Task: estimate the r2SCAN result for MoTi3Si4C8 [No. 160] (pressurized to 3 GPa).
Answer: volumetric strain -1.452 %